According to harmonic transition-state theory on RPBE//rev-vdW-DF2, *MoF5 → *MoF4 + *F on Mo(110) predosed with fluorine to 10.7 atoms nm⁻² (simulation cell of 1.12 nm² in the surface plane) (remark: the layer rearranges into a higher form than its reference, and a lower one may exist; an adsorbed state may be short-lived; it may split as it lands; the layer has a lower arrangement that the search missed; may be too fast, as any rise to the separated fragments isn't counted) has a log10(kf/s⁻¹) at 200 °C of 10.0, a log10(kf/s⁻¹) at 300 °C of 10.4 and a log10(kf/s⁻¹) at 400 °C of 10.7.
According to harmonic transition-state theory on optB88-vdW//rev-vdW-DF2, the surface reaction H2O_ads → OH_ads + H_ads on Ru(0001) with 5.9 × 10¹⁴ cm⁻² of preadsorbed C2H5 (simulation cell of 1.02 nm² in the surface plane) (remark: the same calculation in rev-vdW-DF2 missed its lab check on clean surfaces' barriers) has a log10(kf/s⁻¹) at 200 °C of 5.1, a log10(kf/s⁻¹) at 300 °C of 6.1, a log10(kf/s⁻¹) at 400 °C of 6.8, a log10 kb (s⁻¹ per site, unit coverages) at 300 °C of 4.4 and a base-10 logarithm of the reaction probability per incident gas molecule at 300 °C, if not blocked by the layer of -6.0.
According to harmonic transition-state theory on r2SCAN+rVV10//rev-vdW-DF2, the reaction cyclo[CH2CH2CH2CH2CH2CH2]* → cyclo[CH2CH2CH2CH2CH2CH]* + H* on Ir(100) (remark: the same calculation in rev-vdW-DF2 missed its lab check on barriers) has a log10(kf/s⁻¹) at 200 °C of 10.1, a log10(kf/s⁻¹) at 300 °C of 10.5, a log10(kf/s⁻¹) at 400 °C of 10.8, a log10 kb (s⁻¹ per site, unit coverages) at 300 °C of 5.7 and a log10 of the reactive sticking coefficient at 300 °C of 0.0.
According to harmonic transition-state theory on rev-vdW-DF2, the reaction Al(N(CH3)2)(CH3)* → Al(CH3)* + N(CH3)2* on Al-terminated D023-ZrAl3(110) (remark: this method missed its lab check on barriers) has a log10(kf/s⁻¹) at 200 °C of 5.7, a log10(kf/s⁻¹) at 300 °C of 7.0, a log10(kf/s⁻¹) at 400 °C of 8.0 and a log10 kb (s⁻¹ per site, unit coverages) at 300 °C of 6.2.
At the harmonic transition-state theory on rev-vdW-DF2 level, the reaction Rh(acac)(cod)* → Rh(CH3C(O)CHC(CH2)O)(cod)* + H* on Rh(211) precovered with 7.3 CO per nm² (1.78 nm² cell, acac: acetylacetonate, cod: 1,5-cyclooctadiene) (remark: this method missed its lab check on clean surfaces' barriers; the barrier may be too high, as the path starts above the reactants' lowest state; may be too fast, as any rise to the separated fragments isn't counted) shows a log10(kf/s⁻¹) at 200 °C of 5.4, a log10(kf/s⁻¹) at 300 °C of 6.5, a log10(kf/s⁻¹) at 400 °C of 7.4 and a base-10 logarithm of the reaction probability per incident gas molecule at 300 °C, if not blocked by the layer of 0.0.
At the harmonic transition-state theory on optB88-vdW//rev-vdW-DF2 level, the reaction Hf(CH3O)(MeCp)2(CH3)* + H* → Hf(MeCp)2(CH3)* + CH3OH* on Hf/N-terminated HfN(100) (remark: the same calculation in rev-vdW-DF2 missed its lab check on barriers; the barrier may be far too high, as the path may not begin at the reactant's lowest pose) shows a log10(kf/s⁻¹) at 200 °C, per site at unit coverages of -19.0, a log10(kf/s⁻¹) at 300 °C, per site at unit coverages of -13.6, a log10(kf/s⁻¹) at 400 °C, per site at unit coverages of -9.7 and a log10 kb (s⁻¹ per site, unit coverages) at 300 °C of 4.3.
At the harmonic transition-state theory on RPBE//rev-vdW-DF2 level, the reaction Cu(hfac)(cod)* → Cu(cyclo[CH2CH2CHCHCH2CHCHCH])(hfac)* + H* on Al-terminated θ-CuAl2(001) precovered with 3.8 CH3 per nm² (1.83 nm² cell, cod: 1,5-cyclooctadiene, hfac: hexafluoroacetylacetonate) (remark: the surface itself rearranges; a bond is so stretched that an adsorbate may be little more than its pieces; an adsorbed state may be short-lived; it may split as it lands; the search may have missed a lower arrangement of the layer; may be too fast, as any rise to the separated fragments isn't counted) shows a log10(kf/s⁻¹) at 200 °C of -3.6, a log10(kf/s⁻¹) at 300 °C of -0.7 and a log10(kf/s⁻¹) at 400 °C of 1.4.
At the harmonic transition-state theory on r2SCAN+rVV10//rev-vdW-DF2 level, the reaction AlH(CH3)2* → AlH(CH3)* + CH3* on Al/Ni-terminated NiAl(110) precovered with 2.4 dmap per nm² (1.64 nm² cell, dmap: 1-dimethylamino-2-propoxide) (remark: the same calculation in rev-vdW-DF2 missed its lab check on clean surfaces' barriers; the layer rearranges into a higher form than its reference, and a lower one may exist; an adsorbed state may be short-lived; the layer has a lower arrangement that the search missed) shows a log10(kf/s⁻¹) at 200 °C of 4.0, a log10(kf/s⁻¹) at 300 °C of 5.5 and a log10(kf/s⁻¹) at 400 °C of 6.6.
According to harmonic transition-state theory on optB88-vdW//rev-vdW-DF2, bond cleavage in SiH2I2* giving SiHI2* + H* on Si-terminated C54-TiSi2(111) after preadsorption of 8.8 Br atoms nm⁻² (simulation cell of 1.36 nm² in the surface plane) (remark: the same calculation in rev-vdW-DF2 missed its lab check on clean surfaces' barriers; the surface itself rearranges; the layer rearranges into a lower form than its reference; the layer has a lower arrangement that the search missed; the barrier may be too high, as the path starts above the reactants' lowest state; counts from the reactant's rearranged layer; the top may be too high, as its layer is in a higher form than the reactant's; the search may have missed a lower arrangement of the layer; may include a further rebuilding of the surface; the layer is metastable) has a log10(kf/s⁻¹) at 200 °C of -9.3, a log10(kf/s⁻¹) at 300 °C of -5.4 and a log10(kf/s⁻¹) at 400 °C of -2.7.
At the harmonic transition-state theory on RPBE//rev-vdW-DF2 level, the reaction Ru(CO)4* → Ru(CO)3* + CO* on Al-terminated RuAl(100) precovered with 1.9 CH3CH(CH2)CH3 per nm² (1.07 nm² cell) (remark: an adsorbed state may be short-lived; it may split as it lands; may be too fast, as any rise to the separated fragments isn't counted) shows a log10(kf/s⁻¹) at 200 °C of 12.1, a log10(kf/s⁻¹) at 300 °C of 12.2 and a log10(kf/s⁻¹) at 400 °C of 12.2.